Computed values

Task: estimate the DFT (r2SCAN) result for Pt3Nb13 in Fm-3.
Answer: majority-minus-minority spin polarisation of the current 0.0 %, ωp,min over all directions 2.52 eV, largest principal plasma frequency 2.52 eV, resistivity × mean free path (ρλ) 19.1 10⁻¹⁶ Ω m², ρλ along the best axis 19.1 10⁻¹⁶ Ω m² and highest ρλ among the transport axes 19.1 10⁻¹⁶ Ω m²

Task: estimate the r2SCAN+rVV10 result for Pd4S in P-421c.
Answer: majority-minus-minority spin polarisation of the current 0.0 %, root-mean-square band velocity at EF 2.89 10⁵ m/s, ωp,min over all directions 2.12 eV, resistivity × mean free path (ρλ) 21.5 10⁻¹⁶ Ω m², ρλ along the best axis 18.3 10⁻¹⁶ Ω m² and highest ρλ among the transport axes 33.3 10⁻¹⁶ Ω m²

Task: estimate the DFT (r2SCAN) result for NiTiHf in Ima2.
Answer: majority-minus-minority spin polarisation of the current 0.0 %

Task: estimate the DFT (r2SCAN) result for NaPdP in P213.
Answer: majority-minus-minority spin polarisation of the current 0.0 %

Q: What does DFT (r2SCAN) give for ReScC2 in R3m?
A: The majority-minus-minority spin polarisation of the current is 0.0 %, the ωp,min over all directions is 0.21 eV, the largest principal plasma frequency is 1.93 eV, the resistivity × mean free path (ρλ) is 100.9 10⁻¹⁶ Ω m², the ρλ along the best axis is 67.6 10⁻¹⁶ Ω m² and the Fermi velocity vF is 4.40 10⁵ m/s.

Q: What does r2SCAN+rVV10 give for Zr2NCl2 in P-3m1?
A: The majority-minus-minority spin polarisation of the current is 0.0 %, the root-mean-square band velocity at EF is 7.60 10⁵ m/s, the ωp,min over all directions is 0.44 eV, the resistivity × mean free path (ρλ) is 20.5 10⁻¹⁶ Ω m², the ρλ along the best axis is 13.7 10⁻¹⁶ Ω m² and the largest principal plasma frequency is 5.26 eV.

Task: estimate the DFT (r2SCAN) result for GaVZr in Cmcm.
Answer: majority-minus-minority spin polarisation of the current 0.0 %

Task: estimate the DFT (r2SCAN) result for Zr2ScTe in I-4.
Answer: majority-minus-minority spin polarisation of the current 0.0 %, ωp,min over all directions 1.24 eV, largest principal plasma frequency 1.63 eV, resistivity × mean free path (ρλ) 45.2 10⁻¹⁶ Ω m², ρλ along the best axis 33.3 10⁻¹⁶ Ω m² and highest ρλ among the transport axes 54.9 10⁻¹⁶ Ω m²